| formula | space group | system | theory | result |
|---|---|---|---|---|
| MgCdGe2P3As | #1 | +4.5% uniaxial strain along [010] | DFT-r2SCAN | largest As–ligand distance in the first coordination shell 2.668 Å; mean transverse strain ε_trans -1.510 % |
| Ta2Nb2Mo3Pt | #47 | - | SCAN+rVV10 | E_f -0.34 eV per atom |
| MgCdHg2Te4 | #6 | - | PBEsol+D3(BJ) | hole eff. mass (directional harmonic avg.) 0.170 m0 |
| AlBiO3 | #12 | - | DFT (LDA) | E_f -2.25 eV per atom |